Simulation summary

NaCl-type MgO with 6 Be substituted for Mg per 16 formula units, one SQS supercell relaxed to zero stress, P1 symmetry, pseudocubic a ≤ b ≤ c by PBEsol (remark: the same calculation in r2SCAN+rVV10 missed its lab check; the rock-salt cell is probably only metastable; the rock-salt cell is far from its ideal form) → a-axis soft-mode frequency 536 cm-1, wavenumber of the soft transverse optical phonon polarised along b 677 cm-1, soft TO mode frequency for E ∥ c 133 cm-1, a-axis soft-mode contribution normalized to the a-axis ionic dielectric constant 0.10, fraction of the b-axis ionic permittivity due to the soft mode 0.13
perovskite BaTiO₃/BaSnO₃ (001) superlattice, 2 and 2 cation planes in turn, stress-free, space group Amm2, pseudocubic axes a ≤ b by LDA (remark: the same calculation in r2SCAN+rVV10 missed its lab check; its symmetry isn't settled) → a-axis soft-mode frequency 165 cm-1, wavenumber of the soft transverse optical phonon polarised along b 165 cm-1, soft TO mode frequency for E ∥ c 144 cm-1, a-axis soft-mode contribution normalized to the a-axis ionic dielectric constant 0.10, fraction of the b-axis ionic permittivity due to the soft mode 0.10, Δε_soft/ε_ion along c 0.24
a (001) superlattice of rock-salt MgO and BeO, 2 and 1 cation planes in turn, stress-free, space group Cm, pseudocubic axes a ≤ b by r2SCAN+rVV10 (remark: this method missed its lab check; the rock-salt cell is probably only metastable; functionals give different forms of the rock-salt cell; functionals disagree on how polar it is) → a-axis soft-mode frequency 441 cm-1, wavenumber of the soft transverse optical phonon polarised along b 441 cm-1, soft TO mode frequency for E ∥ c 343 cm-1, a-axis soft-mode contribution normalized to the a-axis ionic dielectric constant 0.14, fraction of the b-axis ionic permittivity due to the soft mode 0.14, Δε_soft/ε_ion along c 0.36
SrZrO₃ (perovskite, 8 f.u. cell, 1 Ga in place of Zr, 1 F in place of O), stress-free P1 cell, most stable ordering found, pseudocubic frame with a ≤ b ≤ c by PBEsol (remark: the same calculation in r2SCAN+rVV10 missed its lab check; the cell is polar, so this may be a frozen ferroelectric's response) → a-axis soft-mode frequency 219 cm-1, wavenumber of the soft transverse optical phonon polarised along b 195 cm-1, soft TO mode frequency for E ∥ c 100 cm-1, a-axis soft-mode contribution normalized to the a-axis ionic dielectric constant 0.19, fraction of the b-axis ionic permittivity due to the soft mode 0.09, Δε_soft/ε_ion along c 0.10
BaTiO₃ (perovskite, 8 f.u. cell, 1 La in place of Ba, 1 Ga in place of Ti), single quasirandom supercell, fully relaxed at zero pressure, R3m phase, pseudocubic lattice parameters a ≤ b ≤ c by LDA (remark: the same calculation in r2SCAN+rVV10 missed its lab check; the cell is polar, so this may be a frozen ferroelectric's response) → a-axis soft-mode frequency 79 cm-1, wavenumber of the soft transverse optical phonon polarised along b 79 cm-1, soft TO mode frequency for E ∥ c 79 cm-1, a-axis soft-mode contribution normalized to the a-axis ionic dielectric constant 0.26, fraction of the b-axis ionic permittivity due to the soft mode 0.26, Δε_soft/ε_ion along c 0.26
perovskite BaTiO₃ with 4 K at Ba sites and 4 Ta at Ti sites among 8 formula units, unstressed Cc phase, one quasi-random configuration, a ≤ b ≤ c in the pseudocubic frame by r2SCAN+rVV10 (remark: this method missed its lab check; the cell is polar, so this may be a frozen ferroelectric's response) → a-axis soft-mode frequency 105 cm-1, wavenumber of the soft transverse optical phonon polarised along b 138 cm-1, soft TO mode frequency for E ∥ c 138 cm-1, a-axis soft-mode contribution normalized to the a-axis ionic dielectric constant 0.28, fraction of the b-axis ionic permittivity due to the soft mode 0.15, Δε_soft/ε_ion along c 0.15
anatase-type TiO₂ with 4 substitutional P and 1 vacancy, all on the Ti sublattice, per 12-formula-unit cell, relaxed to zero stress, lowest-energy configuration sampled, SG P1, axes as in ideal anatase, a ≤ b by LDA (remark: the same calculation in r2SCAN+rVV10 missed its lab check; the anatase cell is partly reconstructed) → a-axis soft-mode frequency 344 cm-1, wavenumber of the soft transverse optical phonon polarised along b 326 cm-1, soft TO mode frequency for E ∥ c 346 cm-1, a-axis soft-mode contribution normalized to the a-axis ionic dielectric constant 0.11, fraction of the b-axis ionic permittivity due to the soft mode 0.11, Δε_soft/ε_ion along c 0.08
anatase TiO2 with 4 V for Ti and 1 Ti vacancy in 16 formula units, lowest arrangement found, stress-free, space group C2, the ideal anatase cell's axes a ≤ b by LDA (remark: the same calculation in r2SCAN+rVV10 missed its lab check; the cell is polar, so this may be a frozen ferroelectric's response) → a-axis soft-mode frequency 51 cm-1, wavenumber of the soft transverse optical phonon polarised along b 51 cm-1, soft TO mode frequency for E ∥ c 350 cm-1, a-axis soft-mode contribution normalized to the a-axis ionic dielectric constant 0.22, fraction of the b-axis ionic permittivity due to the soft mode 0.22, Δε_soft/ε_ion along c 0.65
perovskite SrZrO₃ with Sr partly replaced by 1 Bi and 1 K in 8 formula units, most stable configuration found, stress-free, Pm symmetry, pseudocubic setting (a ≤ b ≤ c) by LDA (remark: the same calculation in r2SCAN+rVV10 missed its lab check; functionals give different space groups; the cell is polar, so this may be a frozen ferroelectric's response) → a-axis soft-mode frequency 42 cm-1, wavenumber of the soft transverse optical phonon polarised along b 55 cm-1, soft TO mode frequency for E ∥ c 61 cm-1, a-axis soft-mode contribution normalized to the a-axis ionic dielectric constant 0.30, fraction of the b-axis ionic permittivity due to the soft mode 0.22, Δε_soft/ε_ion along c 0.14
perovskite SrTiO₃/SrZrO₃ (110) superlattice, period of 2 and 2 cation planes, no applied stress, Pc, pseudocubic lattice vectors with a ≤ b by LDA (remark: the same calculation in r2SCAN+rVV10 missed its lab check; the cell is polar, so this may be a frozen ferroelectric's response; omits the quantum motion that keeps real SrTiO3 non-polar) → a-axis soft-mode frequency 69 cm-1, wavenumber of the soft transverse optical phonon polarised along b 69 cm-1, soft TO mode frequency for E ∥ c 151 cm-1, a-axis soft-mode contribution normalized to the a-axis ionic dielectric constant 0.15, fraction of the b-axis ionic permittivity due to the soft mode 0.15, Δε_soft/ε_ion along c 0.18
perovskite BaTiO3 with 1 Al for Ti and 1 interstitial H in 8 formula units, lowest arrangement found, stress-free, space group P1, pseudocubic axes a ≤ b ≤ c by LDA (remark: the same calculation in r2SCAN+rVV10 missed its lab check; the cell is polar, so this may be a frozen ferroelectric's response) → a-axis soft-mode frequency 97 cm-1, wavenumber of the soft transverse optical phonon polarised along b 131 cm-1, soft TO mode frequency for E ∥ c 160 cm-1, a-axis soft-mode contribution normalized to the a-axis ionic dielectric constant 0.50, fraction of the b-axis ionic permittivity due to the soft mode 0.32, Δε_soft/ε_ion along c 0.12
BaTiO₃ (perovskite, 8 f.u. cell, 1 Na in place of Ba, 1 Ta in place of Ti), one fully relaxed SQS supercell, Cm symmetry, apc ≤ bpc ≤ cpc by r2SCAN+rVV10 (remark: this method missed its lab check; the cell is polar, so this may be a frozen ferroelectric's response; its force constants are noisier than usual) → a-axis soft-mode frequency 170 cm-1, wavenumber of the soft transverse optical phonon polarised along b 170 cm-1, soft TO mode frequency for E ∥ c 165 cm-1, a-axis soft-mode contribution normalized to the a-axis ionic dielectric constant 0.12, fraction of the b-axis ionic permittivity due to the soft mode 0.12, Δε_soft/ε_ion along c 0.11
Ruddlesden-Popper phase Sr₄Ti₃O₁₀ with 1 Pb substituted for Sr in a cell of 2 formula units, unstressed, P1 symmetry, parent RP cell axes ordered a ≤ b by LDA (remark: the same calculation in r2SCAN+rVV10 missed its lab check; the cell is polar, so this may be a frozen ferroelectric's response) → a-axis soft-mode frequency 76 cm-1, wavenumber of the soft transverse optical phonon polarised along b 92 cm-1, soft TO mode frequency for E ∥ c 172 cm-1, a-axis soft-mode contribution normalized to the a-axis ionic dielectric constant 0.16, fraction of the b-axis ionic permittivity due to the soft mode 0.12, Δε_soft/ε_ion along c 0.18
Sr-site co-doped Ruddlesden-Popper Sr₄Ti₃O₁₀ (1 La + 1 Na per 2-formula-unit cell), lowest-energy configuration found, zero stress, SG P1, ideal RP-cell axes a ≤ b by r2SCAN+rVV10 (remark: this method missed its lab check; the Ruddlesden-Popper cell can't hold tilts that may lower it; the cell is polar, so this may be a frozen ferroelectric's response; its force constants are noisier than usual) → a-axis soft-mode frequency 80 cm-1, wavenumber of the soft transverse optical phonon polarised along b 103 cm-1, soft TO mode frequency for E ∥ c 195 cm-1, a-axis soft-mode contribution normalized to the a-axis ionic dielectric constant 0.27, fraction of the b-axis ionic permittivity due to the soft mode 0.16, Δε_soft/ε_ion along c 0.18
TiO₂ (anatase, 12 f.u.) with Ti partially replaced by 4 Zn and 8 Sb, most stable configuration found, fully relaxed cell, Cm symmetry, parent anatase axes a ≤ b by r2SCAN+rVV10 (remark: this method missed its lab check) → a-axis soft-mode frequency 268 cm-1, wavenumber of the soft transverse optical phonon polarised along b 243 cm-1, soft TO mode frequency for E ∥ c 270 cm-1, a-axis soft-mode contribution normalized to the a-axis ionic dielectric constant 0.28, fraction of the b-axis ionic permittivity due to the soft mode 0.11, Δε_soft/ε_ion along c 0.12
anatase TiO2 with 1 In for Ti and 1 P for Ti in 16 formula units, lowest arrangement found, stress-free, space group Pm, the ideal anatase cell's axes a ≤ b by LDA (remark: the same calculation in r2SCAN+rVV10 missed its lab check; the cell is polar, so this may be a frozen ferroelectric's response) → a-axis soft-mode frequency 38 cm-1, wavenumber of the soft transverse optical phonon polarised along b 35 cm-1, soft TO mode frequency for E ∥ c 309 cm-1, a-axis soft-mode contribution normalized to the a-axis ionic dielectric constant 0.11, fraction of the b-axis ionic permittivity due to the soft mode 0.41, Δε_soft/ε_ion along c 0.13
perovskite BaZrO₃ with 1 Ba substituting for Zr and 1 O vacancy per 8 formula units, stress-free P1 cell, most stable ordering found, pseudocubic frame with a ≤ b ≤ c by PBEsol (remark: the same calculation in r2SCAN+rVV10 missed its lab check; the cell is polar, so this may be a frozen ferroelectric's response) → a-axis soft-mode frequency 222 cm-1, wavenumber of the soft transverse optical phonon polarised along b 169 cm-1, soft TO mode frequency for E ∥ c 49 cm-1, a-axis soft-mode contribution normalized to the a-axis ionic dielectric constant 0.11, fraction of the b-axis ionic permittivity due to the soft mode 0.13, Δε_soft/ε_ion along c 0.10
(110)-oriented rock-salt MgO/ZnO superlattice, 2 and 1 cation planes in turn, stress-free, space group Immm, pseudocubic axes a ≤ b by PBEsol (remark: the same calculation in r2SCAN+rVV10 missed its lab check) → a-axis soft-mode frequency 156 cm-1, wavenumber of the soft transverse optical phonon polarised along b 156 cm-1, soft TO mode frequency for E ∥ c 224 cm-1, a-axis soft-mode contribution normalized to the a-axis ionic dielectric constant 0.17, fraction of the b-axis ionic permittivity due to the soft mode 0.17, Δε_soft/ε_ion along c 0.25
anatase TiO₂:W,N (1 W replacing Ti, 2 N replacing O, 16-formula-unit cell), minimum-energy configuration among those sampled, fully optimized, Pm symmetry, axes as in undistorted anatase, ordered a ≤ b by r2SCAN+rVV10 (remark: this method missed its lab check) → a-axis soft-mode frequency 247 cm-1, wavenumber of the soft transverse optical phonon polarised along b 220 cm-1, soft TO mode frequency for E ∥ c 336 cm-1, a-axis soft-mode contribution normalized to the a-axis ionic dielectric constant 0.69, fraction of the b-axis ionic permittivity due to the soft mode 0.10, Δε_soft/ε_ion along c 0.54
Ruddlesden-Popper phase Sr₅Ti₄O₁₃ with 1 Pb substituted for Sr in a cell of 2 formula units, unstressed, P1 symmetry, parent RP cell axes ordered a ≤ b by r2SCAN+rVV10 (remark: this method missed its lab check; the cell is polar, so this may be a frozen ferroelectric's response) → a-axis soft-mode frequency 52 cm-1, wavenumber of the soft transverse optical phonon polarised along b 47 cm-1, soft TO mode frequency for E ∥ c 81 cm-1, a-axis soft-mode contribution normalized to the a-axis ionic dielectric constant 0.24, fraction of the b-axis ionic permittivity due to the soft mode 0.53, Δε_soft/ε_ion along c 0.14
rock-salt MgO:Hf with 1 Hf_Mg and 1 Mg vacancy in 16 formula units, lowest-energy configuration found, zero stress, space group I4/mmm, pseudocubic axes with a ≤ b ≤ c by PBEsol (remark: the same calculation in r2SCAN+rVV10 missed its lab check) → a-axis soft-mode frequency 252 cm-1, wavenumber of the soft transverse optical phonon polarised along b 252 cm-1, soft TO mode frequency for E ∥ c 277 cm-1, a-axis soft-mode contribution normalized to the a-axis ionic dielectric constant 0.16, fraction of the b-axis ionic permittivity due to the soft mode 0.16, Δε_soft/ε_ion along c 0.41
TiO₂:Zn,H (rutile, 1 Zn_Ti + 2 H_i in 16 f.u.), most stable of the configurations tested, unstressed P1 structure, axes as in ideal rutile with a ≤ b by PBEsol (remark: the same calculation in r2SCAN+rVV10 missed its lab check; the rutile cell can't hold a distortion that may lower it; functionals disagree on whether it's polar; the cell is polar, so this may be a frozen ferroelectric's response; undoped rutile TiO2 comes out much too soft) → a-axis soft-mode frequency 58 cm-1, wavenumber of the soft transverse optical phonon polarised along b 58 cm-1, soft TO mode frequency for E ∥ c 37 cm-1, a-axis soft-mode contribution normalized to the a-axis ionic dielectric constant 0.11, fraction of the b-axis ionic permittivity due to the soft mode 0.39, Δε_soft/ε_ion along c 0.62
KTaO₃ in its perovskite form, (110) film at +2% biaxial strain, space group Cmm2, pseudocubic axes a ≤ b by PBEsol (remark: the same calculation in r2SCAN+rVV10 missed its lab check; the cell is polar, so this may be a frozen ferroelectric's response; r2SCAN+rVV10 missed a lab check of how strain shifts anatase's soft mode; the soft mode is very sensitive to the pseudopotentials) → a-axis soft-mode frequency 75 cm-1, wavenumber of the soft transverse optical phonon polarised along b 75 cm-1, soft TO mode frequency for E ∥ c 215 cm-1, a-axis soft-mode contribution normalized to the a-axis ionic dielectric constant 0.60, fraction of the b-axis ionic permittivity due to the soft mode 0.60, Δε_soft/ε_ion along c 0.91
BaTiO₃ (perovskite, 8 f.u. cell, 4 La in place of Ba, 4 Al in place of Ti), unstressed Cc phase, one quasi-random configuration, a ≤ b ≤ c in the pseudocubic frame by PBEsol (remark: the same calculation in r2SCAN+rVV10 missed its lab check) → a-axis soft-mode frequency 150 cm-1, wavenumber of the soft transverse optical phonon polarised along b 150 cm-1, soft TO mode frequency for E ∥ c 42 cm-1, a-axis soft-mode contribution normalized to the a-axis ionic dielectric constant 0.14, fraction of the b-axis ionic permittivity due to the soft mode 0.14, Δε_soft/ε_ion along c 0.43
NaCl-type CaO with 4 Be substituted for Ca per 16 formula units, one SQS supercell relaxed to zero stress, P1 symmetry, pseudocubic a ≤ b ≤ c by LDA (remark: the same calculation in r2SCAN+rVV10 missed its lab check) → a-axis soft-mode frequency 305 cm-1, wavenumber of the soft transverse optical phonon polarised along b 218 cm-1, soft TO mode frequency for E ∥ c 311 cm-1, a-axis soft-mode contribution normalized to the a-axis ionic dielectric constant 0.09, fraction of the b-axis ionic permittivity due to the soft mode 0.07, Δε_soft/ε_ion along c 0.16
perovskite (BaZrO₃)_8 cell with N occupying 2 of the O positions and 1 more left vacant, stress-free P1 cell, most stable ordering found, pseudocubic frame with a ≤ b ≤ c by LDA (remark: the same calculation in r2SCAN+rVV10 missed its lab check; functionals disagree on whether it's polar; the cell is polar, so this may be a frozen ferroelectric's response) → a-axis soft-mode frequency 116 cm-1, wavenumber of the soft transverse optical phonon polarised along b 128 cm-1, soft TO mode frequency for E ∥ c 102 cm-1, a-axis soft-mode contribution normalized to the a-axis ionic dielectric constant 0.12, fraction of the b-axis ionic permittivity due to the soft mode 0.12, Δε_soft/ε_ion along c 0.30
perovskite (SrZrO₃)_8 containing 1 substitutional Zn at Sr positions, σ = 0, SG Pm, apc ≤ bpc ≤ cpc by LDA (remark: the same calculation in r2SCAN+rVV10 missed its lab check) → a-axis soft-mode frequency 101 cm-1, wavenumber of the soft transverse optical phonon polarised along b 201 cm-1, soft TO mode frequency for E ∥ c 206 cm-1, a-axis soft-mode contribution normalized to the a-axis ionic dielectric constant 0.11, fraction of the b-axis ionic permittivity due to the soft mode 0.12, Δε_soft/ε_ion along c 0.15
SrHfO₃ (perovskite, 8 f.u. cell, 1 Zn in place of Hf, 2 La in place of Sr), stress-free P1 cell, most stable ordering found, pseudocubic frame with a ≤ b ≤ c by PBEsol (remark: the same calculation in r2SCAN+rVV10 missed its lab check) → a-axis soft-mode frequency 127 cm-1, wavenumber of the soft transverse optical phonon polarised along b 226 cm-1, soft TO mode frequency for E ∥ c 213 cm-1, a-axis soft-mode contribution normalized to the a-axis ionic dielectric constant 0.17, fraction of the b-axis ionic permittivity due to the soft mode 0.13, Δε_soft/ε_ion along c 0.07
TiO₂ (anatase, 16 f.u.) with Ti partially replaced by 1 Pb and 2 Ta, relaxed to zero stress, lowest-energy configuration sampled, SG P1, axes as in ideal anatase, a ≤ b by r2SCAN+rVV10 (remark: this method missed its lab check; the cell is polar, so this may be a frozen ferroelectric's response) → a-axis soft-mode frequency 242 cm-1, wavenumber of the soft transverse optical phonon polarised along b 246 cm-1, soft TO mode frequency for E ∥ c 263 cm-1, a-axis soft-mode contribution normalized to the a-axis ionic dielectric constant 0.12, fraction of the b-axis ionic permittivity due to the soft mode 0.32, Δε_soft/ε_ion along c 0.13